Computed values

According to r2SCAN, a neutral native indium interstitial in hafnium indium telluride Hf4InTe8 (R-3m) (pure-element reservoirs, 26-atom supercell) has a defect formation enthalpy ΔH_f of 0.55 eV.